{"compound": "A15 Zr3Au", "space_group": "Pm-3n", "system": "(111) surface", "method": "r²SCAN", "work function Φ [eV]": 3.41}